Computed values

According to r²SCAN, NaGaSTe (Cc) has a heat of formation of -0.93 eV atom⁻¹.
According to r²SCAN, Sr4Y3Sc5O16 (Pm) has an εs of 19.6.